Simulation summary

At the r2SCAN level, GdAgGe (P63mc) shows a bulk modulus B0 of 86 GPa.

According to r2SCAN+rVV10, CsLaO₂ (P6₃/mmc) has a bulk modulus B0 of 74 GPa.

At the PBE level, C₄CrSc₂Ti (Immm) shows a bulk modulus B0 of 188 GPa.

At the r2SCAN level, Y3Mg3BeSi2 (P-62m) shows a bulk modulus B0 of 71 GPa.

According to r2SCAN+rVV10, FeK₂Se₂ (Ibam) has a bulk modulus B0 of 28 GPa.

According to r2SCAN, AuGdSb (P6₃/mmc) has a bulk modulus B0 of 77 GPa.

At the r2SCAN level, MgRh2Se4 (Fd-3m) shows a bulk modulus B0 of 88 GPa.

At the r2SCAN level, HfHg (Pm3̄m) shows a bulk modulus B0 of 128 GPa.

At the r2SCAN level, Mg₂Pt₃Ti (P4/mmm) shows a bulk modulus B0 of 150 GPa.

At the r2SCAN level, B₄IrPtV₄ (Pmmm) (spin polarization neglected) shows a bulk modulus B0 of 268 GPa.

According to PBE, Co₄Cu₃O₁₂ (Im3̄) has a bulk modulus B0 of 157 GPa.

According to r2SCAN, Cu₂Hf₂NbSc (P4/mmm) has a bulk modulus B0 of 120 GPa.